Simulation summary

When a sheet of VSn2S6 (-1% biaxial strain in its plane) is calculated with PBEsol (remark: doubtful), the mean nearest-neighbor separation is 2.429 angstrom, the vertical height h between the lowest and highest atoms is 3.069 angstrom, the shortest bond length from S to its first coordination sphere is 2.327 angstrom and the largest S–ligand distance in the first coordination shell is 2.597 angstrom.

We ran r2SCAN on an atomically thin sheet of MoW3S7Te (-2.4% biaxial strain in its plane) and found that its mean nearest-neighbor separation is 2.415 angstrom, its vertical height h between the lowest and highest atoms is 3.681 angstrom, its shortest bond length from Mo to its first coordination sphere is 2.385 angstrom and its largest Mo–ligand distance in the first coordination shell is 2.403 angstrom.

When monoclinic Al3In3P2As4 (Cm) (+1.6% biaxial strain in the (010) plane, other dimensions held) is calculated with PBEsol, the mean nearest-neighbor separation is 2.501 angstrom, the shortest bond length from As to its first coordination sphere is 2.476 angstrom and the largest As–ligand distance in the first coordination shell is 2.658 angstrom.

When monoclinic K6Si2O7 (P21/c) (+4.5% biaxial strain in the (100) plane, other dimensions held) is calculated with r2SCAN, the mean nearest-neighbor separation is 2.082 angstrom, the shortest bond length from O to its first coordination sphere is 1.639 angstrom and the largest O–ligand distance in the first coordination shell is 1.702 angstrom.